First-principles data

monoclinic Mg2TaN3 (space group C2/c, monoclinic) by r2SCAN meta-GGA -> max. polar LO freq. 854 cm-1
RbCuPdF5 (space group Pnma) by r²SCAN and HSE06 -> max. polar LO freq. 579 cm-1
rhombohedral BaMg2(AsO4)2 (space group R-3, rhombohedral) by r2SCAN meta-GGA -> max. polar LO freq. 914 cm-1
monoclinic LaAg2O4 (space group C2/c, monoclinic) by r²SCAN and HSE06 -> max. polar LO freq. 608 cm-1